Computed values

[DFT-r2SCAN] PbSrNa2I6 in R3, no. 146: calculated VBM–CBM gap = 3.8 eV
[DFT-r2SCAN] Ba2Sc2Ag2SeS5 in Cm: lowest zone-center optical phonon frequency (negative if imaginary) = 12.69 cm^-1
[SCAN] ZrHf2CN2 in I4/mmm, no. 139: DOS within ~0.2 eV of EF = 0.224 states/eV per atom
[GW (G₀W₀@r2SCAN)] Ga2AgLiS4 in I-42m, no. 121, +2.4% equibiaxial strain in (001), other strain components zero: calculated direct band gap = 2.698 eV